{"compound": "VWIrRh5", "space_group": "Amm2", "method": "r²SCAN+rVV10", "average DOS within approximately ±0.4 eV of the Fermi level [states/eV per atom]": 0.644}
{"compound": "Bi2Sb4Se4Te5", "space_group": "Cm", "system": "atomically thin sheet, 1 layer thick", "method": "r²SCAN+D3(BJ)", "remark": "doubtful", "electron affinity (EA) [eV]": 4.45}
{"compound": "Mg3Zn5O8", "space_group": "R3m", "system": "neutral oxygen vacancy (V_O) (site 3 of 8), relative to the pure elements, supercell of 48 atoms", "method": "WC", "remark": "doubtful: it includes the strain energy of another functional's geometry", "formation energy [eV]": 6.15}
{"compound": "(010) SnBiSe3 surface", "space_group": "P21/m", "system": "8.1 Å thin film", "method": "r²SCAN+SOC", "IP [eV]": 5.16}
{"compound": "(010) Al2VO5 surface", "space_group": "Cmcm", "system": "9.3 Å thin film", "method": "DFT-PBEsol", "average DOS within approximately ±0.2 eV of the Fermi level [states/eV per atom]": 0.416, "spin polarisation of the electronic states near the Fermi level [%]": 99.01, "highest spin magnetic moment among all atomic sites [Bohr magnetons]": 1.161}
{"compound": "SrRh2Zn", "system": "thin film exposing the (11-20) face, around 11 Å in thickness, indices relative to the ordered structure's axes, outermost Rh exchanged for Ir", "method": "HISS", "average DOS within approximately ±0.2 eV of the Fermi level [states/eV per atom]": 0.438}
{"compound": "Sr2Rh4Sn3Bi", "space_group": "P-4m2", "system": "neutral tin vacancy (V_Sn) (5-fold site), relative to the pure elements, supercell of 30 atoms", "method": "SOGGA", "remark": "doubtful: it includes the strain energy of another functional's geometry", "formation energy [eV]": 3.74}
{"compound": "(100) AgAl surface", "space_group": "C2/m", "system": "8.2 Å thin film", "method": "DFT-r2SCAN", "remark": "doubtful", "average DOS within approximately ±0.2 eV of the Fermi level [states/eV per atom]": 0.294}
{"compound": "In2Ga4Te3S3", "system": "Sb substituting for Te (next to 3 Ga) in a sheet, 1 in 9", "method": "DFT (LDA)", "remark": "doubtful: it includes the strain energy of another functional's geometry", "ΔE_sub [eV]": 1.23}
{"compound": "TiVO4", "space_group": "Pmc21", "method": "BEEF-vdW", "average DOS within approximately ±0.4 eV of the Fermi level [states/eV per atom]": 0.149, "spin polarisation of the electronic states near the Fermi level [%]": 89.45, "highest spin magnetic moment among all atomic sites [Bohr magnetons]": 0.978}
{"compound": "LiGaO2", "space_group": "I-42d", "system": "(110) surface, 6.3 Å film", "method": "DFT-r2SCAN", "E_surf [J/m^2]": 1.42}
{"compound": "(001) Nb2W surface", "space_group": "I4/mmm", "system": "14.6 Å thin film", "method": "DFT-HSE06", "computed band gap [eV]": 0.00}
{"compound": "Pb2Sn2S3Se", "space_group": "P4mm", "system": "(110) surface, 14.7 Å film", "method": "DFT (LDA)", "remark": "doubtful: it includes the strain energy of another functional's geometry", "E_surf [J/m^2]": 0.30}
{"compound": "LiCaAs", "system": "(001) film, about 8 Å thick, with Cd for the outermost Ca", "method": "SOGGA", "electron affinity (EA) [eV]": 3.08}
{"compound": "NiPd3Cu8Si4", "space_group": "Immm", "method": "DFT-PBEsol", "formation energy per atom [eV/atom]": -0.26}
{"compound": "Ti10Ge3Si3", "space_group": "Amm2", "system": "neutral germanium on the titanium site (Ge_Ti) (next to 3 Ge, 3 Si and 2 Ti), cell size N_atoms = 32", "method": "r²SCAN+SOC", "average DOS within approximately ±0.4 eV of the Fermi level [states/eV per atom]": 0.673}